Ru(0001)-(2×2) with 0.25 ML of O in hcp sites, Cl atom (bonded to 3 Ru of the surface) of reacted SOCl2 (split into OS (on Ru) and 2 × Cl (on Ru)), θ = 0.99 nm⁻² / PBEsol ΔSCF on r2SCAN+rVV10 geometries (remark: other products may be lower) / core-level Cl 2p3/2 binding energy (from the Fermi level, calibrated to one measured line) 198.57 eV
amorphous Ga-Zn-O with Ga:Zn = 1:5, O atom (bonded to 1 Ga and 2 Zn; 2.95 Å from the defect) at interstitial H (charge -1; as H on metal; nearest metals Zn at 1.6 Å, Zn at 1.8 Å, Zn at 1.9 Å, Zn at 3.3 Å and Zn at 3.4 Å) / r2SCAN (remark: not checked against measurements; a learned potential made the glass; usually not the lowest form at this charge; without the cell's charged background, about 0.2 eV higher per unit of positive charge; with the core hole its sign may differ) / initial-state O 1s binding-energy shift (relative to its element's mean in the defect-free film) -0.48 eV / initial-state O 1s binding-energy shift (relative to the same atom without the defect) -0.09 eV
alpha-quartz SiO2 (P3221), P on Si's site next to S on O's site, charge -1, atom: S with 1 Si at 2.01 Å, part of the defect / PBEsol ΔSCF on r2SCAN geometries (remark: such values missed their lab check, which had only other elements) / core-level S 2p binding-energy shift (relative to S on O's site at charge 0) -2.89 eV
scandium trialuminide (Al3Sc) (Pm-3m), randomly distributed substitutional Al on Sc sites, 23% of Sc sites, equivalent to 5.8 per 100 total lattice sites / LDA on PBEsol geometries / density of states at the Fermi level 0.40 states/(eV atom)
SiH2Cl2 adsorbed on fluorinated β-Ga2O3(010), with 2.9 terminal F and 8.7 bridging F per nm², coverage 0.73 per nm², reacted: split into SiH2FCl (with F from the surface, unbound) and Cl (on Ga), 1 Si-Cl bond opened / HSE06-D3//r2SCAN+rVV10 (remark: not checked against measurements; the surface is metastable, as it has a lower form; other products may be lower) / reactive adsorption energy from the gas (negative if exothermic) -1.14 eV
wurtzite AlN with Fe replacing Al at the 180° domain wall on (21-30), IDB* with kinks 2.5 u.c. apart, migration step = shift of the existing kinks, q = 0, A_wall = 82 Å² per defect / PBEsol on r2SCAN+rVV10 geometries (remark: not checked against measurements) / binding energy to the wall (positive if they attract) 0.029 eV / size of its energy difference between the two domains 0.000 eV
the gas-phase ligand exchange Pt(MeCp)(CH3)3 + AlCl3 → Pt(CH3)3Cl + Al(MeCp)Cl2 / PBE0-D3(BJ)//ωB97X-D3(BJ) (remark: not checked against measurements) / transition-state enthalpy at 298 K (relative to the separated reactants, singlet path, step 1 of 2) -32.1 kJ/mol
an antiparallel bilayer of SnSe2 on GaSe in AbbA AcB stacking, sites lettered from the bottom, anions in capitals, strained to a common lattice / HSE06-D3(BJ) on r2SCAN+rVV10 geometries (remark: not checked against measurements; sensitive to the layer spacing, which this method didn't relax) / energy relative to AbbA BaC stacking 112.89 meV per unit cell
gaseous dichlorosilane (SiH2Cl2), Cl atom (bonded to Si; one of 2 alike), isolated molecule / HSE06 ΔSCF on r2SCAN+rVV10 geometries / core-level Cl 2p3/2 binding energy (from the vacuum level, calibrated to one measured line) 206.44 eV / core-level Cl 2p3/2 binding-energy shift (relative to Cl bonded to H in gaseous HCl) -0.95 eV
clean W(110) surface, reaction HfCl4 → HfCl3* + Cl* at a full inhibitor layer of thiophene (bound by thiophene → C4H4S*; 2.7 per nm²), less one molecule per cell,, cell footprint 1.48 nm² / r2SCAN+rVV10 (remark: an unconfirmed saddle) / reacting Hf-Cl distance at the transition state 3.81 Å / reacting Cl-W distance at the transition state 2.85 Å
Mo2N (I41/amd), dissolved Co, rich limits set by the pure elements or spontaneous vacancies, ignoring other compounds / PBEsol on r2SCAN geometries (remark: the same calculation in r2SCAN missed its lab check; the host's order may not be its lowest; the perfect host can distort, which makes this less sure; may not be converged with the cell's size; this route is in doubt) / equilibrium activation energy of diffusion by Mo vacancies, from its most stable site (Mo-rich) 2.87 eV / equilibrium activation energy of diffusion by Mo vacancies, from its most stable site (N-rich) 2.57 eV
P-doped 3C-SiC (F-43m) with 3.12% of the C sites substituted (1.5×10²¹ cm⁻³), periodically repeated neutral dopants, lattice constants fixed at the undoped r2SCAN values, no SOC / HSE06 on r2SCAN geometries (remark: this method missed its lab check) / computed change in the band gap (undoped host with as many electrons in jellium) -0.052 eV / optical effective mass (undoped host with as many electrons in jellium) 0.358 m_e / unscreened plasma energy (undoped host with as many electrons in jellium) 2.41 eV
a-InGaZnO4, O atom (neighbours Ga at 1.96 Å (which has 4 O), In at 2.12 Å (5 O), Zn at 2.16 Å (4 O), In at 2.23 Å (5 O); 2.07 Å from the defect) at an O vacancy holding one H (charge -1; as H on metal; the missing O was bonded to 1 In, 2 Ga and 1 Zn; nearest metals Ga at 1.8 Å, Ga at 2.1 Å, In at 2.3 Å, Zn at 2.4 Å and In at 3.7 Å) / r2SCAN ΔSCF (remark: not checked against measurements; a learned potential made the glass; metals trap two of the electrons, and in HSE06 such forms are almost never as stable as charge +1; without the cell's charged background, about 0.2 eV higher per unit of positive charge) / core-level O 1s binding-energy shift (relative to its element's mean in the defect-free film) 0.60 eV
hafnium monosilicide (HfSi) (Pnma), random distribution of hafnium vacancies, 12% of Hf sites, equivalent to 6.2 per 100 total lattice sites / r2SCAN on PBEsol geometries / density of states at the Fermi level 0.37 states/(eV atom)
gaseous AuCl(vtms), vtms: vinyltrimethylsilane / PBE0-D3(BJ) / dipole moment 5.93 D / HOMO energy -7.43 eV / computed HOMO-LUMO gap 5.71 eV / zero-point energy 411.0 kJ/mol / standard entropy at 298 K 484 J/(mol K) / harmonic wavenumber of the strongest infrared band 869 cm-1
anatase titanium(IV) oxide (I41/amd), cobalt at an interstitial site (Co_i) / HSE06 (remark: a lower state may be missing; less sure for a partly filled d or f shell; the host's gap is unsure; this method missed its lab check) / transition level above valence band (+4/+3) 0.90 eV / transition level below conduction band (+4/+3) 2.78 eV / transition level above valence band (+3/+2) 2.03 eV / transition level below conduction band (+3/+2) 1.65 eV